Calculated properties

When AgZr2Hf (No. 123) is calculated with DFT (PBEsol), the incompressibility is 112 GPa.
We ran DFT (PBEsol) on Sn2SrBaN4 (No. 82) and found that its incompressibility is 88 GPa.
We ran r2SCAN meta-GGA on AlGa3P2N2 (No. 35) and found that its incompressibility is 125 GPa.
When Rh2TiHf3 (No. 123) is calculated with PET-MAD-S 1.6 (machine-learned potential), the incompressibility is 127 GPa.
When SrBaSbF (No. 129) is calculated with PET-MAD-S 1.6 (machine-learned potential), the incompressibility is 33 GPa.
We ran PET-MAD-S 1.6 (machine-learned potential) on SnLa6SiC2 (No. 225) and found that its incompressibility is 68 GPa.
When Al5Ge (No. 65) is calculated with MACE-MPA-0 (machine-learned potential), the incompressibility is 74 GPa.
When Ge6SSe4Te (No. 156) is calculated with DFT (PBEsol), the incompressibility is 48 GPa.